Within r2SCAN, neutral germanium on the silicon site (Ge_{Si}) in rhombohedral Ir₄SiGe₃ (R3) (relative to the pure elements, supercell of 32 atoms) is found to have an E_form of 0.76 eV.
monoclinic TiCdCl₆ (C2) was studied in PET-MAD-S 1.6+D3(BJ) (machine-learned potential), where its softest optical mode frequency at q = 0 (negative if unstable) equals 40.05 cm-1.
A (110) slab of titanium aluminide (around 8 Å thick, {100} surface in the parent cubic setting, substitutional Pt on the outermost Al sites) was studied in PBE, where its WF equals 3.92 eV.
Within PET-OMAD-S (machine-learned potential), a boron atom occupying a silicon lattice site (B_{Si}) (site 10 of 11) in orthorhombic GeSi₁₅ (Amm2) (1 out of 30) is found to have a ΔE_sub of 0.29 eV.
monoclinic Pb₄MgSe₃Te₂ (Cm) was studied in mBJ, where its theoretical bandgap equals 1.30 eV.
Within r2SCAN, the (100) surface of MnFe6 (C2/m) (10.1 Å film) is found to have a density of electronic states g(E) within roughly 0.2 eV on either side of the Fermi level of 0.870 states/eV per atom, a spin polarisation near the Fermi level of -64.48 % and a maximum local spin moment of 3.073 Bohr magnetons.
The (110) surface of Li3Cl2I (I4/mmm) (11.0 Å film) was studied in PBE0@PBE, where its theoretical lowest direct band-gap energy E_dir equals 6.602 eV.
Within SevenNet-0 (machine-learned potential), the (001) face of tetragonal CdFeNa₂As₂ (P4̄m2) (14.4 Å slab) is found to have a surface formation energy of 0.15 J m-2.